First-principles data

At the DFT (PBEsol) level, MgCd2Zn3Te6 (Cm) (-0.75% biaxial strain in the (010) plane) shows an electron effective mass of 0.09 m₀.